crystal & space group & system & method & CBM depth below vacuum [eV] & measured \\
\hline
CdPb2SeTe2 & C2/m & (100) face, 13.0-Å-thick slab & PBEsol & 3.91 & - \\
Cl2F2Fr2Hg & I4/mmm & (001) face, 8.0-Å-thick slab & r2SCAN+D3(BJ)-ATM & 2.81 & - \\
GeI2 & P-3m1 & sheet, 2 layers & HSE12s & 3.62 & - \\
Pb3S2Se & Immm & (001) face, 12.7-Å-thick slab & PBEsol & 3.59 & - \\
Al5N6Sc & P31m & (10-10) face, 4.8-Å-thick slab & PBEsol & 3.51 & - \\
BiSF & Pnma & sheet, 2 layers & rVV10 & 4.19 & - \\
BiO3Sc & P2_1/c & (010) face, 11.1-Å-thick slab & PBEsol & 3.58 & - \\
MoReS6Ta & Cm & 2D sheet, 1-layer & rev-vdW-DF2 & 4.62 & - \\
Al4As4CdSe & R3m & (11-20) face, 4.0-Å-thick slab & PBEsol & 3.67 & - \\
HgS4SeZn4 & Imm2 & (100) face, 7.8-Å-thick slab & HSE06 & 3.78 & - \\
N2OZr2 & C2/m & (100) face, 15.6-Å-thick slab & PBEsol & 2.76 & - \\
CaHSbZn & R-3m & (11-20) face, 10.8-Å-thick slab & PBEsol & 3.42 & - \\
tetragonal thallium monosulfide & I4/mcm & (100) face, 7.7-Å-thick slab & HSE06 & 4.17 & - \\
HgMgS2 & Pna2_1 & (010) face, 4.1-Å-thick slab & HSE12s & 3.50 & - \\
AgLuTe2 & P-3m1 & (10-10) face, 11.1-Å-thick slab & HLE17 & 4.75 & - \\
In4AlN3P2 & R3m & (11-20) surface, 5.5 Å film & r2SCAN+rVV10 & 4.42 & - \\
zinc tungstate & P2_1/c & (010) face, 9.3-Å-thick slab & r2SCAN+SOC & 4.54 & - \\
Pb2CdI6 & P-31m & sheet, 1 layer & r2SCAN+D3(BJ) & 3.64 & - \\
GeMg2O8Sn2 & C2/m & (100) face, 15.0-Å-thick slab & rev-vdW-DF2 & 3.83 & - \\
LiCrSe2 & P-3m1 & (11-20) surface, 10.9 Å film & MS0 & 4.60 & - \\
indium antimonide & P4_2/mnm & (101) face, 12.0-Å-thick slab & GAM & 3.88 & InSb (phase not stated): electron affinity = 4.59 eV (77 K) \\
beta-bismuth trifluoride & - & (100) face, 16.3-Å-thick slab & vdW-DF3-opt1 & 3.24 & - \\
lanthanum fluorosulfide & P-6m2 & (11-20) face, 16.4-Å-thick slab & r2SCAN & 3.07 & - \\
Ag2Cl3Rb & - & (010)-oriented film, roughly 8 angstroms thick, using the ordered phase's crystallographic axes & r2SCAN & 3.05 & - \\